DFT results

Q: What does DFT-r2SCAN give for Hf₂Zn₂Sn (Cmmm)?
A: The electron-phonon coupling constant λ is 0.350 and the electrons' mean free path at 300 K is 5.877 nm.